Computed values

r2SCAN with HSE06 band edges predicts that an Ag substitutional on Sc (Ag(Sc)) in cubic Sc2O3 (at the 8a Wyckoff position with 6 O nearest neighbours, average distance 2.12 Å) has a highest stable charge of 2 e and a lowest stable charge of -2 e.
r2SCAN with HSE06 band edges gives Ba on Dy's site in Dy2O3 [Ia-3] (on the 8a site with 6 O neighbours at a mean 2.28 Å) (remark: this method missed its lab check) a highest stable charge of 1 e and a lowest stable charge of -1 e.
DD-RSH-CAM gives a Fe substitutional on Li (Fe(Li)) in ferroelectric LiTaO3 (remark: a further charge may be stable; this method missed its lab check) a highest stable charge of 4 e and a lowest stable charge of -1 e.
HSE predicts that a Sn substitutional on Al (Sn(Al)) in cubic Al8SbAs7 [F-43m] (ordered alloy, 16e site, 4 As neighbours at a mean 2.48 Å) (remark: a further charge may be stable; this method missed its lab check) has a highest stable charge of 1 e and a lowest stable charge of 0.00 e.
r2SCAN with HSE06 band edges gives a Si substitutional on O (Si(O)) in rhombohedral perovskite LaAlO3 (remark: a further charge may be stable) a highest stable charge of 6 e and a lowest stable charge of -2 e.
r2SCAN+rVV10 with HSE06 band edges predicts that a Ni interstitial (Ni(i)) in monoclinic As2Se3 (remark: a lower state may be missing; a further charge may be stable) has a highest stable charge of 2 e.
DD-RSH-CAM predicts that a Sn substitutional on Ti (Sn(Ti)) in rutile (TiO2) (remark: a charge may not be stable; a further charge may be stable) has a highest stable charge of 1 e.
r2SCAN with HSE06 band edges predicts that an In substitutional on Sn (In(Sn)) in ordered inverse spinel Zn2SnO4 [P4122] (remark: this method missed its lab check) has a highest stable charge of 1 e and a lowest stable charge of -1 e.
HSE predicts that a C substitutional on Mg (C(Mg)) in cubic Mg3CdTe4 [P-43m] (chemically ordered alloy) has a highest stable charge of 2 e.
r2SCAN+rVV10 with HSE06 band edges predicts that a F interstitial (F(i)) in B1 PbSe (remark: a lower state may be missing; this method missed its lab check) has a highest stable charge of 0.00 e and a lowest stable charge of -1 e.
r2SCAN with HSE06 band edges gives a Bi substitutional on Sr (Bi(Sr)) in cubic SrTiO3 [Pm-3m] (remark: a further charge may be stable) a highest stable charge of 1 e and a lowest stable charge of 0.00 e.
HSE predicts that a Bi substitutional on Ti (Bi(Ti)) in rhombohedral BaTiO3 [R3m] (remark: this method missed its lab check) has a highest stable charge of 1 e and a lowest stable charge of -1 e.
r2SCAN+rVV10 with HSE06 band edges gives an Au substitutional on Ga (Au(Ga)) in zinc-blende GaSb [F-43m] a highest stable charge of 0.00 e and a lowest stable charge of -2 e.
r2SCAN with HSE06 band edges predicts that Pd on Mg's site in MgAl2O4 spinel [Fd-3m] (remark: a charge may not be stable; the carriers may be the host's own) has a highest stable charge of 3 e.
DD-RSH-CAM gives an Ar interstitial (Ar(i)) in monoclinic ScAl7N8 [Cm] (chemically ordered alloy) (remark: the carriers may be the host's own; a lower state may be missing; the guest may have taken a host atom's site; a further charge may be stable; this method missed its lab check) a highest stable charge of 3 e.
r2SCAN with HSE06 band edges predicts that a Na substitutional on Si (Na(Si)) in hafnon (HfSiO4) has a highest stable charge of 3 e and a lowest stable charge of -3 e.
DD-RSH-CAM gives a Mn substitutional on Pb (Mn(Pb)) in tetragonal perovskite PbTiO3 (remark: this method missed its lab check) a highest stable charge of 1 e and a lowest stable charge of -1 e.
HSE predicts that a Ni substitutional on Bi (Ni(Bi)) in rhombohedral Bi2Se3 (remark: a further charge may be stable; this method missed its lab check) has a highest stable charge of 0.00 e and a lowest stable charge of -1 e.
r2SCAN with HSE06 band edges gives a Ca substitutional on Zr (Ca(Zr)) in HfZrO4 [Cmmm] (remark: a further charge may be stable) a highest stable charge of 0.00 e and a lowest stable charge of -2 e.
r2SCAN with HSE06 band edges predicts that a Pt interstitial (Pt(i)) in cubic Ga3AlP4 [P-43m] (chemically ordered alloy) (remark: a lower state may be missing; a charge may not be stable) has a highest stable charge of 2 e.
HSE predicts that an Au interstitial (Au(i)) in molybdenite (MoS2) [P63/mmc] (remark: a lower state may be missing; this method missed its lab check) has a highest stable charge of 1 e.
r2SCAN with HSE06 band edges predicts that a Li substitutional on Ge (Li(Ge)) in alpha-quartz GeO2 [P3121] has a highest stable charge of 3 e and a lowest stable charge of -3 e.
HSE gives a Ge substitutional on Te (Ge(Te)) in sphalerite-type CdTe (remark: a charge may not be stable; a further charge may be stable) a highest stable charge of 4 e and a lowest stable charge of -2 e.
HSE predicts that an Au substitutional on Ta (Au(Ta)) in orthorhombic Ta3N5 (8f position, CN = 6 (N), average neighbour distance 2.09 Å) (remark: a further charge may be stable) has a highest stable charge of 0.00 e and a lowest stable charge of -4 e.